Computed values

TaW₄Mo [#11], neutral W vacancy (next to 3 Mo and 5 W), 24-atom simulation cell; HSE03; mean density of states in a window of roughly ±0.4 eV centred on EF 0.506 states/eV per atom
La3IrPd2Sn3 [P-62m], neutral Pd-on-La antisite, 27-atom cell; AM05; mean density of states in a window of roughly ±0.4 eV centred on EF 0.553 states/eV per atom
Sc3Pt2Au [P4/mmm], neutral Pt-on-Au antisite, 24-atom cell; optB88-vdW; mean density of states in a window of roughly ±0.4 eV centred on EF 0.682 states/eV per atom
HfCoIn₅ [#123], neutral Co vacancy, 28-atom simulation cell; HISS; mean density of states in a window of roughly ±0.4 eV centred on EF 0.345 states/eV per atom
Hf3FePt12 [P4/mmm], Ta substituting for Hf (site 1 of 2), 1 in 6; optPBE-vdW; mean density of states in a window of roughly ±0.4 eV centred on EF 0.510 states/eV per atom; spin polarization around the Fermi energy -38.27 %; total spin moment per cell 9.456 Bohr magnetons; largest local magnetic moment (spin contribution) 3.358 Bohr magnetons
CoNi₄Si₁₀ [#12], Ge at the Si position (site 1 of 5), 1 in every 30 substituted; mBEEF; mean density of states in a window of roughly ±0.4 eV centred on EF 0.216 states/eV per atom
ReB2-type WB₂, C at the B position, 1 in every 16 substituted; r2SCAN+rVV10; mean density of states in a window of roughly ±0.4 eV centred on EF 0.152 states/eV per atom
PtPd₅As [#123]; r2SCAN; mean density of states in a window of roughly ±0.4 eV centred on EF 0.740 states/eV per atom
SrAu₂Ga₂ [#129]; BEEF-vdW; mean density of states in a window of roughly ±0.4 eV centred on EF 0.451 states/eV per atom
V6AlGe [Pm-3], As substituting for Ge, 1 in 4; r2SCAN+rVV10; mean density of states in a window of roughly ±0.4 eV centred on EF 1.166 states/eV per atom; spin polarization around the Fermi energy -15.95 %; total spin moment per cell 8.4 Bohr magnetons; largest local magnetic moment (spin contribution) 0.299 Bohr magnetons
Ni15Sn4Sb [P4/mmm], Bi substituting for Sn (site 1 of 2), 25% Bi; HSE06 (remark: doubtful: the average over energy may be far from the value at the Fermi level itself, and can even change the other way); mean density of states in a window of roughly ±0.4 eV centred on EF 0.347 states/eV per atom
Ti₄NbAl₁₁ [#99], neutral Ti vacancy (site 4 of 4), 64-atom simulation cell; HSE06; mean density of states in a window of roughly ±0.4 eV centred on EF 0.297 states/eV per atom
Mn₂FeCoN₄ [#82], Zn at the Mn position (site 1 of 2), 1 in every 8 substituted; HISS; mean density of states in a window of roughly ±0.4 eV centred on EF 0.266 states/eV per atom
BaOsFeO6 [P312], neutral Fe interstitial, 27-atom cell; r2SCAN; mean density of states in a window of roughly ±0.4 eV centred on EF 0.361 states/eV per atom; spin polarization around the Fermi energy -40.19 %; total spin moment per cell 15.96 Bohr magnetons; largest local magnetic moment (spin contribution) 3.820 Bohr magnetons
Pt3In7 [Im-3m], Mn substituting for Pt, 1 in 12; r2SCAN+rVV10; mean density of states in a window of roughly ±0.4 eV centred on EF 0.267 states/eV per atom; spin polarization around the Fermi energy -15.42 %; largest local magnetic moment (spin contribution) 3.749 Bohr magnetons
Zr2Ta3Ir [P63/mmc]; rev-vdW-DF2; mean density of states in a window of roughly ±0.4 eV centred on EF 0.767 states/eV per atom
La6Ga2NO [Fm-3m], neutral La interstitial, 30-atom cell; r2SCAN+D3(BJ)-ATM; mean density of states in a window of roughly ±0.4 eV centred on EF 0.666 states/eV per atom
Pt₅ZnAs [#123], neutral interstitial B, 28-atom simulation cell; optB88-vdW; mean density of states in a window of roughly ±0.4 eV centred on EF 0.281 states/eV per atom
In₂Al₂N₃P [#6], neutral N vacancy (site 1 of 3), 32-atom simulation cell; r2SCAN; mean density of states in a window of roughly ±0.4 eV centred on EF 0.116 states/eV per atom
Zr₁₀Ga₆N [#162], neutral Zr vacancy (site 3 of 3), 34-atom simulation cell; r2SCAN+D3(BJ); mean density of states in a window of roughly ±0.4 eV centred on EF 0.743 states/eV per atom
In₂Se [#194], neutral In vacancy, 24-atom simulation cell; optB88-vdW; mean density of states in a window of roughly ±0.4 eV centred on EF 0.163 states/eV per atom
Ba₂DySbO₆ [#225]; HISS; mean density of states in a window of roughly ±0.4 eV centred on EF 0.409 states/eV per atom; spin polarization around the Fermi energy -100 %; largest local magnetic moment (spin contribution) 4.924 Bohr magnetons
Ta₂MoMn [#123], vanadium at the Ta position, 1 in every 16 substituted; r2SCAN+SOC; mean density of states in a window of roughly ±0.4 eV centred on EF 0.596 states/eV per atom
TaSn2SSe5 [Cm], neutral F interstitial, 27-atom cell; rev-vdW-DF2; mean density of states in a window of roughly ±0.4 eV centred on EF 0.255 states/eV per atom
Mg₃Zr₄ [#176]; r2SCAN; mean density of states in a window of roughly ±0.4 eV centred on EF 0.812 states/eV per atom
Sr2Rh4CuSb3 [P-4m2], neutral Rh vacancy (site 3 of 3), 30-atom cell; PBEsol; mean density of states in a window of roughly ±0.4 eV centred on EF 0.593 states/eV per atom
LaAu6Si2 [P4/mmm], In substituting for Si, 1 in 8; r2SCAN+rVV10; mean density of states in a window of roughly ±0.4 eV centred on EF 0.330 states/eV per atom
IrMoO₅ [#38]; MS-PBEl (remark: doubtful); mean density of states in a window of roughly ±0.4 eV centred on EF 0.313 states/eV per atom
NiCuZnAl [#99], Sn at the Al position, 1 in every 8 substituted; r2SCAN+SOC; mean density of states in a window of roughly ±0.4 eV centred on EF 0.338 states/eV per atom
Hf₃Ti₄N₇ [#160]; PBEsol; mean density of states in a window of roughly ±0.4 eV centred on EF 0.372 states/eV per atom
IrIn₅ [#51], neutral In vacancy (site 3 of 4), 24-atom simulation cell; r2SCAN; mean density of states in a window of roughly ±0.4 eV centred on EF 0.397 states/eV per atom
Li₄Ba₂Cd₄SiGe₃ [#8]; OFR2; mean density of states in a window of roughly ±0.4 eV centred on EF 0.245 states/eV per atom